crystal  symmetry  system  method  remark  result
La8Rh3Co  R-3m  Zr substituting for La (next to 3 Rh), 1 in 16  DFT-PBEsol  -  density of states within about 0.4 eV of the Fermi energy 1.005 states/eV per atom
MgCdZn2Se4  I-42m  P substituting for Se, 1 in 16  MACE-MPA-0+D3(BJ) (machine-learned potential)  -  substitution energy E_sub 1.49 eV
NbRh  No. 10  -  HSE03  -  density of states within about 0.2 eV of the Fermi energy 0.839 states/eV per atom
PtCu2Zn3  P-3m1  -  DFT-PBEsol  doubtful  density of states within about 0.4 eV of the Fermi energy 0.286 states/eV per atom
TaW3S2Se6  No. 25  neutral vacant W site (site 2 of 3), 24-atom cell  r²SCAN+rVV10  -  density of states within about 0.4 eV of the Fermi energy 0.258 states/eV per atom
CaBi2O4  No. 43  (010)-oriented surface, 11.9 Å film  HISS+SOC  -  computed minimum vertical band gap 3.415 eV
La4SnPTe2  No. 10  neutral Sn-on-La antisite defect (next to 1 P, 2 Sn and 3 Te), 32-atom cell  SOGGA  -  density of states within about 0.4 eV of the Fermi energy 0.361 states/eV per atom
hcp Ag  No. 194  substitutional Sb dopant, 3.12% Sb  TM  -  density of states within about 0.4 eV of the Fermi energy 0.289 states/eV per atom
BeHgS2  No. 160  (11-20)-oriented surface, 5.6 Å film  DFT-HSE06  -  computed minimum vertical band gap 2.812 eV
In3GaSeS3  No. 6  Pb on the In site (next to 1 In and 3 S), 1 in 12  r²SCAN0  doubtful  computed widest DOS gap near the Fermi level EF 1.343 eV
RbWCl6  No. 166  -  PET-MAD-S 1.6 (machine-learned potential)  -  cell volume per atom 28.0 Å³ per atom
MnAl  -  (100)-oriented slab, about 8 Å thick (on the ordered crystal's own axes)  optB86b-vdW+SOC  -  computed E_gap 0.00 eV
Cu2O  Pn-3m  Rh substituting for Cu, 1 in 16  PET-OMAD-S+D3(BJ) (machine-learned potential)  -  substitution energy E_sub 0.96 eV
Ruddlesden-Popper Sr3Fe2O6  -  (101)-oriented surface, 11.2 Å film  AM05  not the ground state  WF 3.15 eV
Pd3Cu7  No. 12  -  HISS  -  density of states within about 0.2 eV of the Fermi energy 0.183 states/eV per atom
Sc5SnBi4  No. 87  (110)-oriented surface, 19.8 Å film  BEEF-vdW  doubtful: it includes the strain energy of another functional's geometry  surface energy 0.73 J/m^2